[MACE-MPA-0 (machine-learned potential)] Na2PdO3 (C2/m): cell volume per atom = 11.7 Å³/atom
[LAK] TiKSe2 (C2/c): magnetic moment per atom = 0.25 μ_B/atom